## inverse trirutile Cr2WO6 (P42/mnm)
HSE06 hybrid DFT results
magnetic moment: 0.00 Bohr magnetons per atom

## Mn4(OH)9F7·H2O (P1)
r2SCAN+rVV10 results
calculated bandgap: 1.36 eV

## MgGa₃Sb₈O₁₆N (P2)
G0W0 with spin-orbit coupling results
calculated bandgap: 2.32 eV

## GaAlO₃(011) (Pna2₁)
r2SCAN meta-GGA results
surface energy per unit area: 1.35 J/m²

## CuAlTe2 (I-42d), (110) surface
RPBE results
remark: relaxed again to a volume 8% larger than its try's
RPBE ΔE_ads(*H): 0.41 eV
ΔE_ads(CO) at the RPBE level: -0.48 eV
RPBE adsorption energy difference ΔE_H − ΔE_CO: 0.90 eV

## Na₃CuTe₂ (Ibam)
r2SCAN meta-GGA results
shear modulus: 13 GPa
Young's modulus E: 33 GPa

## Y2Al2Si2As (R-3m)
r2SCAN+rVV10 results
bulk elastic modulus: 86 GPa

## Rb₂NaNbO₄ (Pmmn)
HSE06 hybrid DFT results
formation enthalpy: -2.21 eV/atom